DFT results

Be₃Mn₄Si₃O₁₂Se [P4̄3n, cubic] | PET-OMat-S (machine-learned potential) (remark: not the ground state) | modulus of rigidity (Hill average): 40.92 GPa | Young's modulus (Voigt–Reuss–Hill average): 109.4 GPa | elastic tensor component C11: 154.3 GPa | elastic tensor component C12: 89.96 GPa | elastic tensor component C44: 48.04 GPa | Poisson's ratio ν_H in the Hill approximation: 0.336
RaSnF₆ [R3̄, rhombohedral] | PBEsol | modulus of rigidity (Hill average): 21.84 GPa | Young's modulus (Voigt–Reuss–Hill average): 53.57 GPa | elastic tensor component C11: 63.64 GPa | elastic tensor component C12: 13.52 GPa | elastic tensor component C13: 11.79 GPa